Calculated properties

| Crystal | Case | Theory | Remark | Barrier to migrate 10 Å from its lowest site [eV] |
|---|---|---|---|---|
| amorphous TiO₂ with one added In atom | charge +3, mean over cells | HSE06 on r2SCAN geometries | not checked against measurements; a learned potential made the glass; a lower path may be missing | 3.04 |
| extra Ge atom in amorphous SiO₂ with one OH group per six Si | charge 0, mean over cells | r2SCAN+rVV10 on r2SCAN geometries | not checked against measurements; the glass is a bond-switching model | 3.05 |
| extra Sn atom in organosilicate glass (SiCOH) with one methyl group to three Si | charge 0, mean over cells | r2SCAN+rVV10 on r2SCAN geometries | not checked against measurements; the glass is a bond-switching model; an electronic state is unsure | 2.06 |
| amorphous Si₄O₅N₂ with one added Ge atom | charge 0, mean over cells | DFT (r2SCAN) | not checked against measurements; a learned potential made the glass | 3.54 |